- β-cristobalite SiO₂ (I4̄2d), applied [110]–[001] shear of +3%: GGA-PBEsol lowest zone-center optical phonon frequency (negative if imaginary) 126.2 1/cm
- Ge2SSe2Te (P3m1): r²SCAN+rVV10 lowest zone-center optical phonon frequency (negative if imaginary) 23.87 1/cm
- scheelite-type SrMoO₄, (100) plane strained biaxially by +3%: GGA-PBEsol lowest zone-center optical phonon frequency (negative if imaginary) 86.72 1/cm, ⟨ε_∞⟩ 3.655, long-wavelength refractive index n_∞ averaged over polarisation directions 1.912 [measured: unstrained SrMoO4 (scheelite, I41/a): refractive index 1.94 (single crystal)]
- CuGaCl4 (I-4), -1% biaxial strain in the (001) plane: GGA-PBEsol lowest zone-center optical phonon frequency (negative if imaginary) 54.62 1/cm, ⟨ε_∞⟩ 3.424, long-wavelength refractive index n_∞ averaged over polarisation directions 1.850, n_e − n_o 0.087
- Ti3Nb3Ir2 (R32): GGA-PBEsol lowest zone-center optical phonon frequency (negative if imaginary) 122.7 1/cm, phonon-limited basal-plane resistivity at 300 K 30.66 micro-ohm cm, phonon-induced electrical resistivity in the c direction at 300 K 26.91 micro-ohm cm, e-ph coupling constant 0.303, electron mean free path λ (300 K) 5.240 nm
- TaIr2Cu (I4/mmm), -0.8% biaxial strain in the (001) plane: HSE lowest zone-center optical phonon frequency (negative if imaginary) 133.9 1/cm
- AuCoTe2 (P63/mmc): GGA-PBEsol lowest zone-center optical phonon frequency (negative if imaginary) 17.25 1/cm
- tetragonal CdS (P4₂/mnm), uniaxial strain ε = -2.4% along [110]: r²SCAN lowest zone-center optical phonon frequency (negative if imaginary) 12.78 1/cm, ⟨ε_∞⟩ 5.185, long-wavelength refractive index n_∞ averaged over polarisation directions 2.277 [measured: unstrained CdS (greenockite, P63mc): refractive index 2.506 (at 589 nm); unstrained CdS (hexagonal, P63mc): electronic permittivity 5.3 (298 K)]
- Hf5Ga2C3 (R-3m), at 8 GPa: GGA-PBEsol lowest zone-center optical phonon frequency (negative if imaginary) 52.03 1/cm
- Zr3Sc3Ru2Pd4 (I4/mmm), +1.6% biaxial strain in the (110) plane, other dimensions held: r²SCAN lowest zone-center optical phonon frequency (negative if imaginary) 56.48 1/cm
- Ruddlesden-Popper Ba2SnO4 (I4/mmm), +3% shear strain between [001] and [100]: LDA lowest zone-center optical phonon frequency (negative if imaginary) 95.32 1/cm
- tetragonal HfNbAs (P4/nmm): PET-OMAD-S (machine-learned potential) lowest zone-center optical phonon frequency (negative if imaginary) 74.67 1/cm
- hexagonal MoNbS₂Se₂ (P6̄m2), fixed MoVS₂Se₂ cell: r²SCAN+D3(BJ) lowest zone-center optical phonon frequency (negative if imaginary) 29.44 1/cm
- rhombohedral ZnIn₄P₄Se (R3m): r²SCAN lowest zone-center optical phonon frequency (negative if imaginary) 37.45 1/cm
- monoclinic VW₂N₃ (Cm): PET-MAD-S 1.6 (machine-learned potential) lowest zone-center optical phonon frequency (negative if imaginary) 141.0 1/cm
- trigonal Sr₂SeI₂ (P3̄m1): vdW-DF2 lowest zone-center optical phonon frequency (negative if imaginary) 42.09 1/cm